amorphous InGaZnO4, O atom (bonded to 1 In and 2 Ga; to 2 In and 2 Ga without the defect; 2.21 Å from the defect) at an O vacancy (charge +2; the missing O was bonded to 1 In and 2 Ga; nearest metals Ga at 1.9 Å, Ga at 2.2 Å, In at 2.3 Å, Zn at 2.8 Å and Zn at 2.9 Å) by HSE06 on r²SCAN geometries (remark: such values missed their lab check; a learned potential made the glass) → NQCC C_Q for ¹⁷O 5.52 MHz